Simulation summary

BaMg₂Ga₄Al (space group R3̄m)
functional: DFT-r2SCAN
quadrupole coupling size (Mg): 1.72 MHz
highest NQR line (Mg): 0.516 MHz
field gradient Vzz (Al): -2.67 ×10²¹ V/m²
field gradient's asymmetry (Al): 0.00
quadrupole coupling size (Al): 9.46 MHz
highest NQR line (Al): 2.84 MHz

Cu₂NiSnSe₄ (space group C2)
functional: DFT-r2SCAN
quadrupole coupling size (Ni): 22.9 MHz
highest NQR line (Ni): 11.8 MHz
field gradient Vzz (Sn): 1.67 ×10²¹ V/m²
field gradient's asymmetry (Sn): 0.48

Tl₂Hg(SeO₃)₂ (space group R3̄m)
functional: DFT-HSE06
calculated least direct gap: 3.37 eV
calculated band gap with spin-orbit coupling: 3.28 eV
calculated least direct gap with spin-orbit coupling: 3.36 eV

La₂CoGeO₆ (space group R3̄)
functional: DFT-HSE06
calculated least direct gap: 4.35 eV

MnN (space group P1̄)
functional: DFT-r2SCAN
mean electron mass: 0.68 electron masses

NbV₂Ir₃ (space group P4/mmm)
functional: DFT-r2SCAN
mean spins with what they induce (V): 0.84 μB

ZnGa2Al4 (space group R-3m)
functional: DFT-r2SCAN
mean interband ε2 from 800 to 2500 nm: 80

AcHSe (space group P6₃/mmc)
functional: r²SCAN shifted to the HSE06 gap
onset of direct absorption at 1 per μm: 3.82 eV
calculated onset above band gap: 0.55 eV
onset of direct absorption at 10 per μm: 4.06 eV
direct absorption at 589 nm: 0.00 per μm
efficiency of an ideal solar cell 0.5 μm thick by direct absorption: 0.6 %